| compound | symmetry | case | theory | remark | result |
|---|---|---|---|---|---|
| gaseous Ir(CO)2⁺ | - | singlet, cation of: dicarbonyliridium | PBE0-D3(BJ)//ωB97X-D3(BJ) | a ground state's spin is unsure; the ion may have a lower form | ΔE(singlet → triplet) excluding zero-point energy 0.29 eV |
| interstitial O in non-crystalline Ga-Zn oxide of metal ratio Ga:Zn = 5:1 | - | charge -2, as an oxide ion, with O bonded to Ga at 1.97 Å, Ga at 1.98 Å, Zn at 1.99 Å, Zn at 2.06 Å | DFT (r2SCAN) | a learned potential made the glass | highest local vibrational mode frequency of the defect (harmonic, frozen host) 544 cm⁻¹; Bader effective charge of that O -1.33 e |
| GaN(0001) with 0.75 ML OH and 0.25 ML H2O on the top-layer Ga atoms | - | band of the torsion of OH2 bonded to Ga (mixed with the bend of OH bonded to Ga; the highest in wavenumber of 3 such; one mode per cell), cell covering 1.0 square nanometres | rev-vdW-DF2 | the slab has an unscreened polarization field | harmonic wavenumber 839 cm⁻¹ |
| a single W adatom on Mo(110) under 3% of biaxial tension | - | - | r2SCAN+rVV10 | not checked against measurements | minimum activation energy for surface diffusion by hopping 0.742 eV |
| rhombohedral indium gallium zinc oxide | No. 160 | Ge substituting for Ga, orientationally averaged, ordered configuration, 1×10²⁰ cm⁻³ defects in the +1 charge state, without scattering by free carriers | r2SCAN + T-matrix and Boltzmann transport | this method missed its lab check on dopants that give free carriers; the defect's scattering is probably a little low; the real, disordered material conducts heat much less well; probably a little high, from the phonon mesh | relative decrease in lattice thermal conductivity κL at room temperature 2.0 %; 300 K thermal resistivity rise due to defects 0.81 m K/kW |
| cubic In3AlAs4 | No. 215 | F substituting for As, alloy with ordered site occupancies, growth conditions best suited to forming the defect, μ_F − μ_F(elemental) = -5.05 eV, μ_As − μ_As(elemental) = -0.72 eV | r2SCAN+rVV10 with HSE06 band edges | not checked against measurements | formation energy at the VBM for charge state +2 1.37 eV; formation energy at the VBM for charge state +1 2.00 eV; formation energy at the VBM for charge state 0 2.12 eV; formation energy at the VBM for charge state -1 3.39 eV; formation energy at the VBM for charge state -2 4.74 eV; defect formation energy at mid-gap 2.12 eV |
| AlN(0001) with 75% OH and 25% H2O on the top-layer Al sites | - | surface Al atom (bonded to O and 3 N; 1.8 Å below the surface's top heavy atom; one of 12 alike) | PBEsol ΔSCF on r2SCAN+rVV10 geometries | its lab check passed, but had no case like this; the slab has an unscreened polarization field; the surface is metastable, as it has a lower form; the slab's own field lowers the top's lines by roughly 0.55 eV against the substrate's | ΔEB(Al 2p3/2) relative to the substrate line -0.21 eV |
| Ru(CO)* → Ru* + CO* on the Ru(0001) surface | - | - | optB88-vdW//rev-vdW-DF2 | the same calculation in rev-vdW-DF2 missed its lab check | forward activation barrier from the adsorbed reactant 0.26 eV |
| gas-phase reaction CH3CH2SH + cyclo[OSiH2OSiH2OSiH2OSiH2] → CH3CH2SSiH2OSiH2OSiH2OSiH2OH | - | second reactant: a molecular model of a siloxane ring of four Si; surface modeled: silica | PBE0-D3(BJ)//ωB97X-D3(BJ) | not checked against measurements | enthalpy barrier at 298 K with respect to the free reactants on the singlet potential energy surface 109.3 kJ/mol |
| monoclinic HfO2(001) slab supported on non-crystalline SiO2 | - | Si atom (bonded to 3 O at 1.68 to 1.70 Å and 1 Hf at 2.75 Å; 1.8 Å from the defect's centre; 0.7 Å into the amorphous SiO2 from the interface) at an O vacancy (charge -1; spin moment 1 μB; 0.5 Å into the monoclinic HfO2 from the interface) in a stack | PBEsol ΔSCF on HSE06 geometries | atoms' shifts narrowly missed their lab check; one small model of the interface; the mean of any spin-split line; the frozen core made Si's shifts 12% too large in test molecules | defect-induced shift in the Si 2p binding energy of the same atom -2.28 eV |
| amorphous Si3N4 with 4.3×10¹⁴ cm⁻² NH2 and 4.3×10¹⁴ cm⁻² NH | - | MoO2Cl2 adsorbed on a full inhibitor layer of acetic acid (bound by AcOH + NH2* → C2H3O2* + NH3; 4.3 per nm²), cell footprint 1.16 nm² | r2SCAN+rVV10 | one patch of a glass that a learned potential made; the slab has a lower form | closest approach of the molecule's O to any surface H atom 2.07 Å; closest approach of the molecule's Mo to any surface N atom 2.24 Å; height of the precursor Mo atom above the topmost heavy atom of the undisturbed layer -0.9 Å; q_Bader of the adsorbed molecule -0.21 e |
| indium nitride | - | Ti substituting for In | DFT (r2SCAN) | - | shortest Ti–N separation, defect charge +1 1.95 Å; Ti displacement from the ideal lattice site, charge state +1 0.01 Å |
| gas-phase abstraction Pt(MeCp)(CH3)3 + OH → Pt(cyclo[C(CH2)CHCHCHCH])(CH3)3 + H2O | - | - | PBE0-D3(BJ)//ωB97X-D3(BJ) | the same calculation in ωB97M-V missed its lab check on activation energies | enthalpy of the doublet transition state relative to the separated reactants at 298 K -18.4 kJ/mol |
| amorphous MoO3 with 4.1 OH per nm² (a model of molybdenum's native oxide) | - | reaction C3H9OSi* + H2O → C3H10OSi + OH* at a full inhibitor layer of (dimethylamino)trimethylsilane (bound by SiMe3(NMe2) + H* → SiC3H9* + C2H7N; 2.7 per nm²), 1.46 nm² cell, gas at 10 Pa | transition-state theory on optB88-vdW//r2SCAN+rVV10 | r2SCAN+rVV10 missed its lab check on layers' densities and losses; a higher saddle may lie on the way; one patch of a glass that a learned potential made; the loss may only thin the layer | log10 of the net rate per site in s⁻¹ at 150 °C, for this reaction in the absence of competing ones -2.2; log10 of the net rate per site in s⁻¹ at 250 °C, for this reaction in the absence of competing ones -0.7; log10 of the net rate per site in s⁻¹ at 350 °C, for this reaction in the absence of competing ones -0.3; log10 of the net rate per site in s⁻¹ at 450 °C, for this reaction in the absence of competing ones -0.1 |
| Si(110), with one H on each top Si atom versus amorphous SiO2 with 4.1 OH per nm² | - | initial uptake of SiHCl3 with no inhibitor, precursor supplied at 10 Pa | transition-state theory on ωB97M-V//r2SCAN+rVV10 (no better than guessing on published processes) | r2SCAN+rVV10 missed its lab check on sticking probabilities; first steps on ideal surfaces, not a film's selectivity; one patch of a glass that a learned potential made; the limits are for a further step that takes 1 s or no time; the slab has a lower form; this approach missed its lab check on selectivity | lower limit of log10 of the uptake rate on H-terminated Si(110) over that on SiO2 (400 °C) -15.8; lower limit of log10 of the uptake rate on H-terminated Si(110) over that on SiO2 (500 °C) -13.5; lower limit of log10 of the uptake rate on H-terminated Si(110) over that on SiO2 (600 °C) -11.8; upper limit of log10 of the uptake rate on H-terminated Si(110) over that on SiO2 (400 °C) -10.4; upper limit of log10 of the uptake rate on H-terminated Si(110) over that on SiO2 (500 °C) -8.8; upper limit of log10 of the uptake rate on H-terminated Si(110) over that on SiO2 (600 °C) -7.6 |
| Al on Hf's site in a stack of monoclinic HfO2(010) between TiN(001) electrodes | - | 8.5 Å from the electrode's outer plane at interface 1, in the monoclinic HfO2, at a site bonded to 7 O, 9.4×10¹³ per cm² | DFT (r2SCAN) | one site in one model; not checked against measurements | formation enthalpy at the electrode's Fermi energy, relative to fcc Al and hcp Hf metals 1.56 eV |